Computed values

## DyCr6Ge6 (Amm2)
r²SCAN results
remark: 4f moments left out
logarithmic volume derivative of the magnetic moment: 1.63
inverse volume compressibility: 78.4 GPa

## CsCl-type NdCd
r²SCAN results
ε2 at 3 eV excluding the intraband (Drude) term: 12
ε2 at 5 eV excluding the intraband (Drude) term: 4.8